First-principles data

When the neutral Sr vacancy in CsSrF3 (P4/mbm) (30-atom host supercell) is calculated with r2SCAN meta-GGA, the total spin moment per cell is 0.000 μB and the maximum atom-resolved spin moment is 0.489 μB.
We ran r2SCAN meta-GGA on a film, in (10-11) orientation, of Ta2W3Mo2 (around 11 Å in thickness, indices relative to the ordered structure's axes, outermost Ta exchanged for Nb) and found that its electronic DOS in a window of about ±0.2 eV centered on the Fermi energy is 0.689 states/eV per atom.
We ran r2SCAN meta-GGA on the (010) surface of ordered In0.5Ga0.5As0.5Sb0.5 (Cm) (10.8-Å-thick slab) and found that its surface energy per unit area is 0.48 J m-2.
We ran MACE-MPA-0+D3(BJ) (machine-learned potential) on an As-on-Si substitution in BaSi2 (P4332) (1 of 16 replaced) and found that its substitution energy is -0.43 eV.
When MgAuCuO4 (Imma) is calculated with DFT (PBEsol) (remark: doubtful: it relaxed to a cell whose proportions differ from the given one's by over 8%), the theoretical largest eigenvalue gap in the neighborhood of the Fermi level is 0.271 eV and the theoretical energy separation between the highest filled and lowest empty states is 0.000 eV.
We ran HSE06 hybrid DFT on the (110) surface of BaSr4Ca8 (C2/m) (10.3-Å-thick slab) and found that its vacuum work function is 2.65 eV.
When HfTiBi (Pnma) is calculated with HISS, the electronic DOS in a window of about ±0.4 eV centered on the Fermi energy is 0.445 states/eV per atom.
We ran HISS+SOC on a two-dimensional structure of ZnPSeS2 (C2/m) (layer count 1) and found that its EA is 3.28 eV.
When Li8TeSe3O16 (P2) is calculated with SCAN, the excess enthalpy over a mechanical mixture of P4122 Li2TeO4 and P4122 Li2SeO4 is 5.088 meV/atom.
We ran r2SCAN meta-GGA on the (110) surface of Rb2TcCl2I4 (C2/m) (18.3 Å film) and found that its ⟨d_NN⟩ is 2.758 Å, its slab thickness between the outermost nuclei is 16.14 Å and its min. internuclear distance is 2.341 Å.
When Mo substituting for Ta in Bi3TaO7 (C2221) (1 in 4) is calculated with HSE06 hybrid DFT, the theoretical energy separation between the highest filled and lowest empty states is 1.714 eV and the total spin moment per cell is 1 μB.
When Co2AgAl4 (R-3m) is calculated with r2SCAN meta-GGA, the unit-cell edge length a is 2.780 Å and the c-axis length is 43.54 Å.